First-principles data

Task: estimate the LAK on r2SCAN geometries result for a Zn atom (bonded to 4 O at 1.86 to 2.09 Å) in amorphous InGaZnO4 (cooled at 270 K/ps) (defect-free, quenched sample 7) (remark: such values missed their lab check; a learned potential made the glass).
Answer: C_Q(⁶⁷Zn) -26.0 MHz